Calculated properties

Formula	Space group	Theory	Elastic stiffness c33 [GPa]	Elastic stiffness c44 [GPa]	Intraband plasma frequency ω$_{p}$ (isotropic average) [eV]	Intraband plasma energy for polarisation parallel to the basal plane [eV]	c-axis Drude plasma frequency [eV]	Mean ρ$_{0}$ × λ over crystal directions [10⁻¹⁶ Ω m²]
C1 La1 Ru1	P4/nmm	DFT (PBEsol)	51.87	14.43	3.530	3.493	3.602	12.57